According to DFT-r2SCAN, tetragonal CrNi$_9$Sn$_2$ [P4/mmm, tetragonal] has a states at the Fermi level of 0.67 per eV per atom. According to r²SCAN+rVV10, orthorhombic Ba$_3$LaSe$_4$ [Cmmm, orthorhombic] has an absorption of a small sphere in water (400 to 700 nm) of 1.2 μm²/μm³ and an absorption of a small sphere in water (700 to 1350 nm) of 18 μm²/μm³. At the DFT-r2SCAN level, tetragonal Ca$_2$Ga$_3$Al$_4$Ge [P$\bar{4}$m2, tetragonal] shows a volume of 20.3 Å³ per atom. According to r²SCAN+rVV10, monoclinic Ba$_2$MgGa$_2$As$_4$ [C2/m, monoclinic] has an elastic constant (C44) of 24.5 GPa, an elastic constant (C55) of 28.3 GPa, an elastic constant (C66) of 24.3 GPa, an elastic constant (C15) of -2.2 GPa, an elastic constant (C25) of 1.6 GPa and an elastic constant (C35) of 3.8 GPa. At the r²SCAN+rVV10 level, Ba2PtAuAs2 [P-6m2] shows a unscreened plasma energy of free electrons of 3.35 eV, a least unscreened plasma energy over polarisations of 0.26 eV, a lowest plasmon of 11.67 eV, a sunlight absorbed by an opaque piece of 57 %, a daylight through a 10 nm film of 46 % and a width of hyperbolic range of 0.32 eV. According to DFT-r2SCAN, MoSnSb [Fddd] has a states at the Fermi level of 0.73 per eV per atom. At the DFT-r2SCAN level, Cu2HfTe2Se [C2/m] shows a field gradient Vzz (Hf) of -14.4 ×10²¹ V/m², a field gradient's asymmetry (Hf) of 0.01, a quadrupole coupling size (Hf) of 1175 MHz, a highest NQR line (Hf) of 252 MHz, a field gradient Vzz (Se) of -16.0 ×10²¹ V/m² and a field gradient's asymmetry (Se) of 0.21. According to DFT-r2SCAN, tetragonal YRuIrP$_2$ [I$\bar{4}$m2, tetragonal] has a mean Bader basin volume (Y) of 14.0 Å³, a mean Bader basin volume (Ru) of 15.7 Å³, a mean Bader basin volume (Ir) of 18.1 Å³ and a mean Bader basin volume (P) of 14.8 Å³. At the DFT-r2SCAN level, tetragonal Sr$_2$AgZn$_4$Ga$_3$ [P$\bar{4}$m2, tetragonal] shows a colour CIELAB (L*) of 84, a colour CIELAB (a*) of -5, a colour CIELAB (b*) of 7 and a colour CIELAB (C*) of 9. At the DFT-r2SCAN level, monoclinic SbO(PO$_4$) [C2/c, monoclinic] shows a hole mass (at 31° from c) of 3.3 m_e, a hole mass (at 31° from the normal to the bc plane) of 4.0 m_e and a hole mass (along b) of 12 m_e. At the r²SCAN+rVV10 level, C13H11ClN2O2 [P21] shows a formation energy of -0.05 eV per atom. According to r²SCAN+U, orthorhombic MgCrBO$_4$ [Pnma, orthorhombic] has an electron density of states mass of 8.6 m_e, an effective density of conduction states at 300 K of 6.4e+20 per cm³, a distance to the next conduction band of its spin of 0.00 eV, a hole mass of 3.5 m_e, a hole density of states mass of 4.2 m_e and an effective density of valence states at 300 K of 2.2e+20 per cm³.